{"compound": "rutile GeO₂", "system": "germanium-site bismuth (Bi_Ge), 1 in 8", "method": "optB88-vdW", "remark": "doubtful: it includes the strain energy of another functional's geometry", "substitution energy [eV]": 4.01}
{"compound": "sillimanite (Al₂SiO₅)", "system": "oxygen-site nitrogen (N_O) (next to 1 Si), 1 in 20", "method": "r²SCAN", "substitution energy [eV]": 5.16}
{"compound": "Y₃ScCu₄", "space_group": "Im3̄m", "system": "scandium-site calcium (Ca_Sc), 1 in 4", "method": "GGA-PBE", "remark": "doubtful", "substitution energy [eV]": 0.13}
{"compound": "PbAl₂O₄", "space_group": "Ama2", "system": "aluminum-site germanium (Ge_Al), 1 in 12", "method": "SevenNet-0 (machine-learned potential)", "substitution energy [eV]": 3.84}
{"compound": "CsO₂", "space_group": "I4/mmm", "system": "oxygen-site sulfur (S_O), under -2% of biaxial strain in the (001) plane, 1 in 16", "method": "GGA-PBEsol", "substitution energy [eV]": -0.31}
{"compound": "famatinite (Cu₃SbS₄)", "system": "antimony-site arsenic (As_Sb), 1 in 4", "method": "PET-OMat-S (machine-learned potential)", "substitution energy [eV]": 0.22}
{"compound": "TaMoS₂Se₂", "space_group": "P3m1", "system": "sulfur-site iodine (I_S) (next to 3 Ta), 1 in 8", "method": "optB88-vdW", "substitution energy [eV]": 0.69}
{"compound": "Al4Hf2C5", "space_group": "C2/m", "system": "Mo substituting for Hf, 1 in 6", "method": "SevenNet-0 (machine-learned potential)", "substitution energy [eV]": 2.46}
{"compound": "Ti₂CN", "space_group": "R3̄m", "system": "nitrogen-site sulfur (S_N), 1 in 7", "method": "GGA-PBEsol", "substitution energy [eV]": 2.27}
{"compound": "In3AlN4", "space_group": "Cm", "system": "O substituting for N (site 3 of 4), 1 in 16", "method": "r²SCAN", "remark": "doubtful: it includes the strain energy of another functional's geometry", "substitution energy [eV]": -2.16}
{"compound": "ordered Hf₀.₂₅Zr₀.₇₅N", "space_group": "P1̄", "system": "nitrogen-site carbon (C_N) (site 5 of 5), 1 in 16", "method": "GGA-PBEsol", "substitution energy [eV]": 1.70}
{"compound": "GeSe₂", "space_group": "P3̄m1", "system": "germanium-site aluminum (Al_Ge), 1 in 9", "method": "r2SCAN+rVV10", "remark": "doubtful: it includes the strain energy of another functional's geometry", "substitution energy [eV]": -1.40}